{"formula": "orthorhombic sodium rhodium fluoride (Na2RhF5)", "sg": "#63", "xc": "r²SCAN", "field gradient Vzz (Na) [×10²¹ V/m²]": 0.58, "field gradient's asymmetry (Na)": 0.18, "quadrupole coupling size (Na) [MHz]": 1.46, "highest NQR line (Na) [MHz]": 0.733, "field gradient Vzz (Rh) [×10²¹ V/m²]": 10.2, "field gradient's asymmetry (Rh)": 0.23}
{"formula": "Bi4MnSe7", "sg": "Cm", "xc": "r²SCAN+rVV10", "computed least direct gap [eV]": 1.04, "computed band gap with spin-orbit coupling [eV]": 0.28}
{"formula": "Rb3Cu2HgF9", "sg": "C2", "xc": "r²SCAN+U", "electrons per atom (filled shells, F 2p)": 5.8, "band centre from the valence band top (filled shells, F 2p) [eV]": -2.77}
{"formula": "Y3Al2Sn4", "sg": "C2/m", "xc": "r²SCAN", "permittivity at 633 nm (ε1)": 7.0, "permittivity at 633 nm (ε2)": 24}